Calculated properties

Within r2SCAN+rVV10, the etch step Cl2(g) → 2 Cl (each on 1 Si) (Cl2 breaking its Cl-Cl bond) on 4H-SiC(112̄0), bare (A = 1.07 nm² per surface cell) (remark: the saddle may be that of another motion) is found to have a Cl–Cl distance at the saddle point, bond broken by the reaction of 2.19 Å and a minimum possible magnitude of the TS imaginary frequency of 42 cm⁻¹.
Sr on Ga's site in β-Ga2O3 [C2/m] (octahedral Ga site, charge -1, no free-carrier scattering, averaged over directions) was studied in HSE06 (partly with r2SCAN force constants) + T-matrix and Boltzmann transport (remark: the same calculation in r2SCAN missed its lab check on dopants that give free carriers; the defect's scattering is probably a little low), where its critical defect concentration for a 10% drop in κ_L at 300 K equals 3.1e+19 cm^-3 and its critical defect concentration for a 50% drop in κ_L at 300 K equals 6.6e+20 cm^-3.
A metal with a share of the trapped electrons at an O vacancy holding one H (charge -1; with two electrons trapped on metals) in amorphous In-Ga-Zn-O (In:Ga:Zn = 3:1:1) was studied in LAK on r2SCAN geometries (remark: such values missed their lab check; a learned potential made the glass; most sites may ionize in a larger cell; some sites include a lasting rearrangement of the glass; most sites are probably less stable than at charge +1), where its mean absolute ⁶⁷Zn NQCC (C_Q) across 5 sites where that atom is Zn equals 24.2 MHz, its smallest magnitude of C_Q = e²qQ/h for ⁶⁷Zn among 5 sites where the species is Zn equals 12.1 MHz, its highest absolute value of C_Q(⁶⁷Zn) across 5 Zn-occupied sites equals 38.0 MHz and its SD (1σ) of abs(C_Q) for ⁶⁷Zn over 5 Zn sites equals 12.1 MHz.
oxygen-doped 4H-SiC (P6_3mc) with [O_C] = 7.6×10²⁰ cm⁻³ (1.56% of that sublattice) (charge-neutral periodic doping, quasicubic site bonded to 4 silicon atoms, cell fixed to the undoped r2SCAN lattice, dopant site symmetry m, no spin-orbit interaction) was studied in LAK on r2SCAN geometries (remark: not checked against measurements; another form is close in energy, and other methods may prefer it), where its shift of the lowest split CBM level upon doping equals -0.006 eV, its CB-edge spectral weight in the lowest split level equals 61 %, its shift with doping of the next-to-lowest level of the split conduction band minimum (CBM) equals 0.092 eV, its CB-edge spectral weight in the 2nd-lowest split level equals 15 %, its shift ΔE of the third-lowest CBM-derived level upon doping equals 0.418 eV and its w_3 of the split conduction band minimum equals 12 %.
Within DD-r2SCAN + one-dimensional multiphonon theory with HSE06 coupling, Zn at the Ga position neighboring a N monovacancy (ZnGa–VN) in wurtzite GaN [P6₃mc] (total magnetization (μB): 1 for q = +1, 0 for q = 0) (remark: one charge is never the lowest (negative U); from an extrapolated curve; such values missed their lab check badly, and real capture can be far faster) is found to have a direct multiphonon-emission cross section for valence-band hole capture at 300 K, q = 0 of 7.3e-16 cm².
The band of the Si-O stretch of O bonded to C and Si (mixed with the O-C stretch of CH3 bonded to O; motion of the slab's own bonds; 8 modes per cell) on α-cristobalite SiO2(101) with 4.9 OCH3 per nm² (1.6 nm² cell) was studied in rev-vdW-DF2, where its average bond length for the stretching mode equals 1.632 Å.
Si-O scission of Si(C₆H₅)(OH)₂-OSiH₃ by H2O in pure water, modelling a low-k film or a silane-derived monolayer (associative reaction in pure water with 3 more waters included explicitly) was studied in LC-ωPBE-D3(BJ)/SMD//B3LYP-D4 (remark: this method missed its lab check; the change with temperature is unreliable), where its log10 of the Eyring rate constant per bond (s⁻¹) in pure water at 80 °C equals -1.0 and its log10 of the Eyring rate constant per bond (s⁻¹) in pure water at 160 °C equals -0.2.
OH⁻-induced Ge-H bond rupture in the Ge(SiH₃)₃-H cluster of SiGe, with N(CH₃)₄⁺, in water (3 more waters included explicitly, 1 mol dm⁻³ etchant with its components already associated, proceeds directly with no adduct) was studied in ωB97M-V/SMD//B3LYP-D4 (remark: this method missed its lab check; the change with temperature is unreliable; rough, as its top isn't a saddle; ωB97M-V's barriers for Ge and SiGe are far above those from measured etch rates), where its largest free energy barrier at 80 °C measured from the reactants or any preceding minimum equals 126.7 kJ mol⁻¹ and its common logarithm of the transition-state theory (TST) rate per bond per second with 1 molar pre-associated etchant at 80 °C equals -5.9.
A surface O atom (bonded to 3 La, and to Al of the adsorbate; 0.7 Å below the adsorbate-free surface's top heavy atom) beside the adsorbed product of the step O-H* + AlMe2Cl → O-AlMeCl* + CH4 on hydroxylated hexagonal La2O3(0001), with 10.0 OH per nm² (coverage 0.83 per nm²) was studied in r2SCAN on r2SCAN+rVV10 geometries (remark: one of several forms of this termination; the surface is metastable, as it has a lower form; the product may have lower forms), where its ground-state Bader charge of O equals -1.53 e.
oxygen interstitial close to the amorphous HfO₂/amorphous InGaZn₄O₇ interface (z = 1.0 Å into a-InGaZn₄O₇ (z = 0 at interface 2), nearest bonded atoms 2 O at q = +2, 2 Hf and 1 Zn at q = -2, ε_F = ε_VBM of a-InGaZn₄O₇, μ set by molecular O₂) was studied in HSE06 hybrid DFT (remark: one site in one model; the defect moves or rebonds away from this site; not checked against measurements), where its E_form(q = 0) equals 0.74 eV.
Within DD-PBE0 on HSE06 geometries, Lu on Hf's site next to Nb on Hf's site in monoclinic HfO2 [P21/c] (charge -1, spin 1/2, about C1 symmetry, nucleus: Lu with 7 O at 2.15 to 2.34 Å, part of the defect, 3.29 Å from the atom with the most spin) is found to have a ∫(ρ↑ − ρ↓) dV over the atom's Voronoi cell of 0.000 electrons.
thermal ALD of RhAl on Al/Rh-terminated RhAl(110) from [RhCl(PF3)2]2, then Al(C2H5)3 (doses: 10 Pa for 2 s then 100 Pa for 10 s, with 5 s purges) was studied in a mean-field microkinetic model on r2SCAN+rVV10//rev-vdW-DF2 (worse than guessing on published processes) (remark: this model missed its lab check; growth from the precursor alone may be false; self-limited growth, with solid C favoured), where its net per-cycle Rh growth at 200 °C equals 20 atoms/nm² and its net per-cycle Rh growth at 300 °C equals 25 atoms/nm².
the gas-phase reaction Al(CH3CH(CH3)O)(CH3)2 + SiCl(OSiH3)3 → Al(CH3)2Cl + Si(OSiH3)3(OCH(CH3)2) (second reactant: a molecular model of a chloride; surface modeled: silica) was studied in transition-state theory with Eckart tunneling on PBE0-D3(BJ)//ωB97X-D3(BJ) (remark: not checked against measurements; overstated, as the saddle lies below the reactants), where its log₁₀ of the second-order rate constant (cm³ molecule⁻¹ s⁻¹) in the infinite-pressure limit at 100 °C equals -15.1, its log₁₀ of the second-order rate constant (cm³ molecule⁻¹ s⁻¹) in the infinite-pressure limit at 200 °C equals -15.6, its log₁₀ of the second-order rate constant (cm³ molecule⁻¹ s⁻¹) in the infinite-pressure limit at 300 °C equals -16.0 and its log₁₀ of the second-order rate constant (cm³ molecule⁻¹ s⁻¹) in the infinite-pressure limit at 400 °C equals -16.1.
Within optB86b-vdW on r2SCAN geometries, Re at an interstitial site (Reᵢ) in WSi₂ [I4/mmm] (remark: not checked against measurements; may not be converged with the cell's size) is found to have a dissolution energy of Re, referenced to bulk Re of 7.73 eV.
Within RPBE on r2SCAN geometries, Ir at the Ti position (IrTi) in Ti₃SiC₂ [P6₃/mmc] (lowest-energy inequivalent site) (remark: not checked against measurements) is found to have a defect formation energy of dissolved Ir, chemical potentials fixed by bulk Ir and bulk Ti of 2.11 eV.
Within HSE06 hybrid DFT, Ru at the Sn position (RuSn) in inverse spinel Zn₂SnO₄ [P4₁22] is found to have a PL FWHM (300 K, hole capture, initial charge 0) of 0.55 eV.